Task: estimate the r2SCAN result for Ag6 Ga1 Sb1 (space group Pmm2, No. 25) (under uniaxial strain of -0.75% in the [100] direction).
Answer: DOS near E_F (about ±0.2 eV) 0.276 states/eV per atom, elastic strain energy 0.269 meV/atom and axial stress under uniaxial loading (tensile positive) -0.534 GPa

Task: estimate the PBEsol result for I6 K1 Pb2 Tl1 (space group P4/mmm, No. 123) (in the CsKPb₂I₆ lattice).
Answer: frequency of the lowest Γ-point optical mode (negative values denote imaginary frequencies) -50.55 cm^-1

Task: estimate the PBE result for a freestanding sheet of Ge2 S1 Se1 (+2% in-plane biaxial strain) (remark: doubtful: it relaxed to a cell whose proportions differ from the given one's by over 8%).
Answer: ionization energy 5.3 eV

Task: estimate the PBE result for Bi1 Na1 O6 Ru2 (space group P4mm, No. 99).
Answer: lattice parameter along the a axis 5.780 angstrom, c lattice constant 3.769 angstrom, crystallographic density D_x 6.992 g/cm³, avg. NN distance r_NN 2.054 angstrom and shortest Ru nearest-neighbor distance 1.865 angstrom

Q: What does PBE+D3(BJ) give for Ga1 S2 Se2 V1 (space group P-4m2, No. 115) (-4.5% (001) biaxial strain)?
A: The DOS near E_F (about ±0.2 eV) is 0.457 states/eV per atom, the spin polarization P close to the Fermi level is 61.32 %, the maximum local spin moment is 1.019 μB, the elastic strain energy is 23.54 meV/atom and the mean in-plane stress (negative in compression) is -3.662 GPa.

Q: What does r2SCAN give for Ge1 Si3 Ta2 (space group F222, No. 22)?
A: The ΔE_f is 0.3 eV/atom.

Q: What does PBEsol give for Nb3Si4As2 (space group C222)?
A: The DOS near E_F (about ±0.2 eV) is 0.332 states/eV per atom.

Task: estimate the HSE06 result for Al1 C2 Sc1 Zn1 (space group P-4m2, No. 115) (pressurized to 4 GPa).
Answer: calculated E_g^dir 1.418 eV